Calculated properties

Calculations on cubic aluminium antimonide(1 1 0) surface (F-43m) (film thickness 8.8 Å) with GGA-PBE yield an ionization potential of 4.86 eV. Experiment gives it an ionisation energy of 5.15 eV (single crystal, (110) face, photoelectric threshold). With LDA, we obtain for tetragonal boron thiophosphate(1 0 0) surface (I-4) (film thickness 5.3 Å) an ionization potential of 5.72 eV. Calculations on rhombohedral SnGeSeTe(11-20) surface (R3m) (film thickness 4.2 Å) with r2SCAN+rVV10 yield an ionization potential of 4.83 eV. Calculations on tetragonal sodium orthothiostannate(0 0 1) surface (P-421c) (film thickness 14.0 Å) with WC yield an ionization potential of 5.72 eV. With PBE+D3(BJ), we obtain for a two-dimensional (2D) nanosheet of rhombohedral BiSbSeTe2 (R3m) (1L nanosheet) (remark: doubtful) an ionization potential of 5.14 eV. Calculations on the (11-20) surface of Li2ClBr (P3m1) (8.0 Å film) with HSE06 yield an ionization potential of 8.13 eV. Calculations on trigonal CdSnSb2(11-20) surface (P3m1) (film thickness 9.2 Å) with optB88-vdW yield an ionization potential of 4.66 eV. Calculations on the (1 1 1) facet of diamond (carbon) (slab thickness 4.1 Å, H-passivated) with GGA-PBE yield an ionization potential of 4.09 eV. With GGA-PBE, we obtain for monoclinic ordered CdSe0.25Te0.75(0 1 0) surface (Cm) (film thickness 9.2 Å) an ionization potential of 5.48 eV. Calculations on monoclinic yttrium orthotantalate(0 1 0) surface (P21/c) (film thickness 4.9 Å) with revTPSS yield an ionization potential of 7.63 eV. Calculations on a two-dimensional (2D) nanosheet of CdI2-type tin(IV) selenide (number of layers: 4) with PBEsol+D3(BJ) yield an ionization potential of 5.63 eV. With LDA, we obtain for a two-dimensional (2D) nanosheet of InGaSSe (remark: doubtful) an ionization potential of 6.10 eV. Calculations on tetragonal Y2Sc3N5(1 1 0) surface (I4/mmm) (film thickness 4.7 Å) with GGA-PBEsol yield an ionization potential of 3.04 eV. With LDA, we obtain for the (010) surface of Zn2HfSnO6 (P21/c) (8.0 Å film) an ionization potential of 6.59 eV. With rev-vdW-DF2, we obtain for a sheet of Ge2Sc2Se5 (P-3m1) (2 layers) an ionization potential of 5.95 eV. Calculations on monoclinic ordered Ge0.25Si0.75(1 0 0) surface (C2) (slab thickness 6.7 Å, H-passivated) with GGA-PBE yield an ionization potential of 4.35 eV.